Calculated properties

Zr replacing Si in alpha-quartz SiO₂ (charge -1, spin 1/2, about C2 symmetry, nucleus: O with 2 Si at 1.60 to 1.63 Å, 3.56 Å from the atom with the most spin, mean of 2 alike) was studied in HSE06 (remark: a lower, rearranged state exists), where its principal component of A(¹⁷O) with the smallest absolute value equals -15.7 MHz, its principal component of A(¹⁷O) with the second-largest magnitude equals -15.8 MHz, its ¹⁷O principal hyperfine coupling constant (largest in magnitude) equals -18.2 MHz and its core correction A_1c to the ¹⁷O Fermi-contact hyperfine coupling equals 0.19 MHz.